Calculated properties

Co₂Ir₂Ni in Cm by r²SCAN+rVV10 (remark: doubtful: it includes the strain energy of another functional's geometry) -> energy of mixing ΔE_mix (reference states: Ir₄Ni and Co₄Ni, both in space group I4/m) 31.54 meV atom⁻¹